According to r2SCAN on HSE06 geometries, Cl on O's site in cubic Y2O3 (space group Ia-3) (charge -1, spin 1, about C1 symmetry, nucleus: Y with 5 O at 2.18 to 2.45 Å and 1 Cl at 2.66 Å, with the most spin) (remark: hardly checked against measurements for such a metal; the orbital term is left out, and may be large; the isotropic part lacks core polarization) has an isotropic part of the ⁸⁹Y hyperfine tensor of -41.9 MHz and an anisotropic ⁸⁹Y hyperfine parameter b (A∥ = a + 2b) of -2.46 MHz.